1. Na3PaHf2Se6 in C2/m: r2SCAN sizes of spin moments (with spin-orbit coupling, Pa) 0.96 μB
2. Na2FeSnS4 in I-4: r2SCAN+rVV10 sizes of spin moments (with spin-orbit coupling, Fe) 3.30 μB, net spin moment (with spin-orbit coupling) 4.00 μB per formula unit
3. PbMgMnBr6 in P-31c: r2SCAN+U+rVV10 sizes of spin moments (with spin-orbit coupling, Mn) 4.55 μB
4. CrPd8Au2 in C2/m: r2SCAN sizes of spin moments (with spin-orbit coupling, Cr) 3.21 μB, sizes of spin moments (with spin-orbit coupling, Pd) 0.12 μB, net spin moment (with spin-orbit coupling) 2.56 μB per formula unit